Calculated properties

* GaIn3TeSe3 (space group No. 6), 2D sheet, 2 layers: HSE06+D3(BJ) (remark: doubtful) VBM depth below vacuum 5.64 eV
* MgCs2Br4 (space group No. 139), (100) surface, 5.4 Å film: DFT (LDA) VBM depth below vacuum 5.86 eV
* CsAc2F7 (space group Cmmm), (100) surface, 3.9 Å film: HISS+SOC VBM depth below vacuum 9.50 eV
* CsTl2NbTe4 (space group I-42m), (100) surface, 8.2 Å film: optB88-vdW VBM depth below vacuum 5.37 eV
* Sb6STe8, neutral tellurium vacancy (V_Te) (site 2 of 3) in a sheet, 30-atom cell: DFT-HSE06 (remark: doubtful) VBM depth below vacuum 5.40 eV
* PtSn4S9Se (space group No. 8), 2D sheet, 2 layers: rVV10 (remark: doubtful) VBM depth below vacuum 6.64 eV
* CdAuCs2O (space group No. 11), (010) surface, 4.9 Å film: r2SCAN+D3(BJ) VBM depth below vacuum 2.80 eV
* Mo2WSe3Te3 (space group No. 8), 2D sheet, 1 layer: HSE06+D3 (remark: doubtful) VBM depth below vacuum 5.17 eV
* Fe2CuS3 (space group No. 62), (010) surface, 9.6 Å film: DFT-HSE06 VBM depth below vacuum 6.17 eV
* SbAsTe3 (space group No. 62), 2D sheet, 1 layer: rVV10 VBM depth below vacuum 5.07 eV
* Zn4MgS4Se (space group No. 44), (100) surface, 7.7 Å film: HSEsol VBM depth below vacuum 6.61 eV
* Cs2PoCl2Br4 (space group No. 139), (101) surface, 12.5 Å film: HISS+SOC VBM depth below vacuum 7.12 eV